| Formula | Case | Theory | Remark | Effective coordination number of K | Average bond distance of K to its bonded neighbors [Å] | Effective coordination number of Zr | Average bond distance of Zr to its bonded neighbors [Å] | Effective coordination number of O | Average bond distance of O to its bonded neighbors [Å] |
|---|---|---|---|---|---|---|---|---|---|
| polar orthorhombic (Pca21) ZrO₂ with K on 6.25% of the cation sites and compensating vacancies on 4.69% of the O sites | relaxed lattice parameters and positions (zero stress), one Zr₃₀K₂O₆₁ SQS, no configurational averaging | r²SCAN+rVV10 | a more distorted form of the stress-free polar phase is lower | 6.2 | 2.607 | 6.4 | 2.135 | 3.2 | 2.136 |